Computed values

AlRbTe$_2$ [I4/mcm] by DD-RSH-CAM with spin-orbit coupling => calculated excess of the least direct gap over the band gap by DD-RSH-CAM 0.40 eV
Al$_2$CuNaTe$_4$ [C2/m] by DD-RSH-CAM with spin-orbit coupling => calculated excess of the least direct gap over the band gap by DD-RSH-CAM 0.00 eV